Calculated properties

Calculations on an O atom (bonded to 1 In and 2 Ga; 3.77 Å from the defect) at interstitial H (charge -1; as a hydroxyl; nearest metals Ga at 2.3 Å, Ga at 2.4 Å, In at 2.5 Å, Ga at 2.6 Å and In at 2.9 Å) in amorphous In-Ga-Zn oxide (In:Ga:Zn = 1:2:1) with HSE06 on r2SCAN geometries (remark: such values missed their lab check; a learned potential made the glass; metals trap two of the electrons, and in HSE06 such forms are almost never as stable as charge +1; includes a lasting rearrangement of the glass) yield a quadrupole coupling C_Q of ¹⁷O of 5.35 MHz. Calculations on an O atom (bonded to 3 Ga; 3.27 Å from the defect) at an O vacancy holding one H (charge +1; as H on metal; the missing O was bonded to 1 In and 2 Ga; nearest metals Ga at 1.7 Å, Ga at 1.8 Å, In at 2.6 Å, Ga at 3.3 Å and In at 3.7 Å) in non-crystalline In-Ga oxide of metal composition In:Ga = 1:5 with r2SCAN (remark: such values missed their lab check; a learned potential made the glass) yield a quadrupole coupling C_Q of ¹⁷O of 5.53 MHz and a field-gradient asymmetry η of 0.18. Calculations on an O atom (bonded to 2 In and 2 Zn; 3.84 Å from the defect) at an O vacancy (charge 0; the missing O was bonded to 1 In, 1 Ga and 2 Zn; nearest metals Zn at 1.8 Å, In at 1.9 Å, Zn at 1.9 Å, Ga at 2.5 Å and Zn at 3.4 Å) in amorphous In-Ga-Zn oxide (In:Ga:Zn = 1:1:2) with HSE06 on r2SCAN geometries (remark: such values missed their lab check; a learned potential made the glass) yield a quadrupole coupling C_Q of ¹⁷O of -1.23 MHz. Calculations on an O atom (bonded to 3 Ga and 1 Zn; to 2 Ga and 1 Zn without the defect; 3.94 Å from the defect) at an O vacancy (charge +2; the missing O was bonded to 2 Ga and 1 Zn; nearest metals Ga at 1.9 Å, Ga at 2.1 Å, Zn at 2.5 Å, Ga at 3.4 Å and Ga at 3.5 Å) in non-crystalline Ga-Zn oxide of metal composition Ga:Zn = 2:1 with HSE06 on r2SCAN geometries (remark: such values missed their lab check; a learned potential made the glass) yield a quadrupole coupling C_Q of ¹⁷O of 4.00 MHz. With r2SCAN, we obtain for an O atom (neighbours In at 1.99 Å (which has 4 O), In at 2.08 Å (6 O), In at 2.11 Å (4 O); 3.26 Å from the defect) at an O vacancy with one H 3.2 Å away (charge -1; as H on metal; the missing O was bonded to 4 In; the metals nearest to the vacant site are In at 1.8 Å, In at 1.8 Å, In at 2.4 Å, In at 3.8 Å and In at 3.8 Å) in amorphous In-Ga oxide (In:Ga = 3:1) (remark: such values missed their lab check; a learned potential made the glass; metals trap two of the electrons, and in HSE06 such forms are almost never as stable as charge +1) a quadrupole coupling C_Q of ¹⁷O of 4.71 MHz and a field-gradient asymmetry η of 0.38. With LAK on r2SCAN geometries, we obtain for an O atom (bonded to 2 In and 2 Ga at 1.86 to 2.62 Å) in non-crystalline In–Ga–Zn oxide with [In]:[Ga]:[Zn] = 2:3:1 (defect-free, quenched sample 3) (remark: such values missed their lab check; a learned potential made the glass) a quadrupole coupling C_Q of ¹⁷O of -2.72 MHz. Calculations on an O atom (bonded to 1 In and 3 Zn; 3.36 Å from the defect) at interstitial H (charge -1; as a hydroxyl; nearest metals Zn at 2.4 Å, Zn at 2.5 Å, In at 2.7 Å, In at 2.9 Å and In at 3.0 Å) in non-crystalline In–Ga–Zn oxide with [In]:[Ga]:[Zn] = 2:1:2 with HSE06 on r2SCAN geometries (remark: such values missed their lab check; a learned potential made the glass; it may ionize in a larger cell; metals trap two of the electrons, and in HSE06 such forms are almost never as stable as charge +1; includes a lasting rearrangement of the glass) yield a quadrupole coupling C_Q of ¹⁷O of -3.08 MHz. With LAK on r2SCAN geometries, we obtain for an O atom (bonded to 4 In; 2.92 Å from the defect) at an O vacancy with one H 3.3 Å away (charge -1; as H on metal; the missing O was bonded to 2 Ga and 1 Zn; the metals nearest to the vacant site are Ga at 1.6 Å, In at 2.0 Å, Ga at 2.2 Å, Zn at 3.3 Å and In at 3.7 Å) in non-crystalline In–Ga–Zn oxide with [In]:[Ga]:[Zn] = 10:1:1 (remark: such values missed their lab check; a learned potential made the glass; it may ionize in a larger cell; metals trap two of the electrons, and in HSE06 such forms are almost never as stable as charge +1; includes a lasting rearrangement of the glass; the sign means little, as η is near 1) a quadrupole coupling C_Q of ¹⁷O of -1.91 MHz. With r2SCAN with semicore states, we obtain for an O atom (bonded to 2 In and 1 Ga at 1.88 to 2.15 Å) in non-crystalline In-Ga oxide of metal composition In:Ga = 2:1 (defect-free, quenched sample 5) (remark: such values missed their lab check; a learned potential made the glass) a quadrupole coupling C_Q of ¹⁷O of 4.22 MHz. Calculations on an O atom (bonded to 3 Ga; 3.38 Å from the defect) at an O vacancy holding one H (charge +1; as H on metal; the missing O was bonded to 1 In and 2 Ga; nearest metals Ga at 1.9 Å, Ga at 1.9 Å, In at 2.4 Å, In at 3.4 Å and Ga at 3.5 Å) in non-crystalline In-Ga oxide of metal composition In:Ga = 1:1 with r2SCAN (remark: such values missed their lab check; a learned potential made the glass) yield a quadrupole coupling C_Q of ¹⁷O of 5.00 MHz and a field-gradient asymmetry η of 0.58. Calculations on an O atom (bonded to 2 Ga and 2 Zn; to 1 Ga and 2 Zn without the defect; 3.90 Å from the defect) at an O vacancy holding two H (charge 0; as two H on metals; the missing O was bonded to 2 Ga and 1 Zn; nearest metals Ga at 1.8 Å, Zn at 2.0 Å, Zn at 3.0 Å, Zn at 3.1 Å and Ga at 3.2 Å) in non-crystalline Ga-Zn oxide of metal composition Ga:Zn = 1:1 with HSE06 on r2SCAN geometries (remark: such values missed their lab check; a learned potential made the glass; includes a lasting rearrangement of the glass) yield a quadrupole coupling C_Q of ¹⁷O of -4.01 MHz. With LAK on r2SCAN geometries, we obtain for an O atom (bonded to 2 In and 2 Zn; 2.97 Å from the defect) at an O vacancy (charge +2; the missing O was bonded to 4 Zn; nearest metals Zn at 2.2 Å, Zn at 2.2 Å, Zn at 2.3 Å, Zn at 2.6 Å and In at 2.9 Å) in non-crystalline In-Zn oxide of metal composition In:Zn = 1:5 (remark: such values missed their lab check; a learned potential made the glass) a quadrupole coupling C_Q of ¹⁷O of 1.98 MHz.